rhombohedral lithium metaantimonate (LiSbO₃) [R3c, #161]; r²SCAN+rVV10, without spin-orbit coupling, over all directions; CBM effective mass: 0.48 m_e
orthorhombic DyLiO₂ [Pnma, #62]; r²SCAN+rVV10; CBM effective mass: 0.97 m_e
hexagonal ordered Mg₀.₇Zn₀.₃O [P6̄m2, #187]; HSE06 with spin-orbit coupling where it matters, over all directions; CBM effective mass: 0.35 m_e
triclinic ordered Cs₁.₅K₀.₅TeO₃ [P1̄, #2]; r²SCAN+rVV10; CBM effective mass: 3.23 m_e
trigonal Ga₈In₉Cu₁₈GdO₃₆ [P3̄m1, #164]; r²SCAN, without spin-orbit coupling, over all directions; CBM effective mass: 0.51 m_e
moissanite-6H (carborundum); DFT-r2SCAN; CBM effective mass: 0.50 m_e [observed: electron mass = 0.61 m_e (6H)]
hexagonal strontium dialuminate (SrAl₄O₇) [P6₃/m, #176]; HSE06 with spin-orbit coupling where it matters, over all directions; CBM effective mass: 0.47 m_e
trigonal PrCs₂Te₂Br [P3̄m1, #164]; r²SCAN+rVV10; CBM effective mass: 0.68 m_e